DFT results

[GW (G₀W₀@PBEsol)] K3AsS4 in I-42m: calculated E_gap = 4.34 eV